DFT results

Q: What does r²SCAN give for RuCuAl2 (Fm-3m, cubic)?
A: The density of states N(E) averaged over approximately EF ± 0.4 eV is 0.400 states/eV per atom.

Task: estimate the HSEsol result for the (001) surface of Sr2IrN2 (I4/mmm, tetragonal) (18.6-Å-thick slab) (remark: doubtful: it includes the strain energy of another functional's geometry).
Answer: E_surf 0.80 J m⁻²